Computed values

| Compound | Space group | Case | Functional | Remark | Result |
|---|---|---|---|---|---|
| free sheet of graphene | - | one impact of a neutral 25 eV Ar atom, incident along the normal, aimed at a point 0.1 Å from the highest C atom, on a line that passes 0.10 Å from C at the top and 1.36 Å from C at the top, slab at 0 K, depths below the host's highest atom, negative above it | r2SCAN molecular dynamics | one trajectory, not a mean | distance from the projectile to the nearest atom at 71.9 fs 2.96 Å; distance from the projectile to the nearest atom at 95.3 fs 3.22 Å |
| gas-phase dissociative electron attachment e⁻ + SbCl2(OtBu) → SbCl(OtBu) + Cl⁻ | - | - | PBE0-D3(BJ)//ωB97X-D3(BJ) | not checked against measurements | thermochemical onset at 0 K -0.03 eV |
| cassiterite (SnO2) | - | tantalum–gallium complex (Ta_Sn–Ga_Sn), charge +1, spin 1/2, about Cs symmetry, nucleus: Sn with 6 O at 2.05 to 2.09 Å, 4.86 Å from the atom with the most spin, mean of 2 alike | HSE06 | the isotropic part lacks core polarization | isotropic ¹¹⁹Sn hyperfine coupling constant A_iso 12.4 MHz; anisotropic ¹¹⁹Sn hyperfine coupling constant b (A∥ = a + 2b) -0.62 MHz |
| bare (110)-oriented RuAl surface | - | ordered monolayer of the carboxylic acid C7HF5O2 (R-COOH → RCOO* + ½ H2, R = pentafluorophenyl) | rev-vdW-DF2 | not checked against measurements; r2SCAN+rVV10's magnetism here may be an artefact; a small difference, which magnifies errors | differential reaction energy per molecule from 2.66 to 3.19 molecules/nm² (negative = favorable) -2.3 eV; differential reaction energy per molecule from 3.19 to 3.99 molecules/nm² (negative = favorable) -2.0 eV |
| zinc-blende ZnS(110) bearing a full H2S layer (one per top Zn) that is one-third dissociated to SH and H | - | reaction S-H* + ZnEt2 → S-ZnEt* + C2H6 (first ligand exchange), 1.22 nm² cell | r2SCAN+rVV10 | this method missed its lab check on barriers; the reference surface relaxed to a lower form | forward reaction barrier from the adsorbed state 0.26 eV; relative energy of the transition state (zero = separated reactants) -0.47 eV; reverse barrier from the adsorbed products 2.00 eV; Ea,overall incl. desorption (largest energy increase from any state to a later one) 0.26 eV |
| romarchite (SnO) | - | manganese interstitial (Mn_i) | HSE06 | - | nearest-neighbor Mn-O distance (charge state +2) 2.11 Å; nearest-neighbor Mn-O distance (charge state +1) 1.88 Å; nearest-neighbor Mn-O distance (charge state 0) 2.04 Å |
| cristobalite-like GeSe2 | I-42d, tetragonal | manganese on the germanium site (Mn_Ge) | DD-RSH-CAM | this method missed its lab check on levels | ZPL (e⁻ capture at q = -1) 1.66 eV; structural relaxation energy after a defect of charge -1 captures an electron 0.15 eV; ⟨ħω⟩ (e⁻ capture, initial q = -1) 29 meV; lower bound on the Huang–Rhys factor S for electron capture in charge state -1 5.1; classical barrier for electron capture by multiphonon emission at a center of charge -1 3.91 eV; emission maximum assuming radiative electron capture by a center of charge -1 1.52 eV |
| bare Ir(111) | - | ordered monolayer of the phosphonic acid C18H39O3P (R-PO(OH)2 → RPO3* + H2, R = octadecyl), 4.49 molecules per nm², 2 per cell | BEEF-vdW on rev-vdW-DF2 geometries | not checked against measurements | Φ_bare 5.72 eV |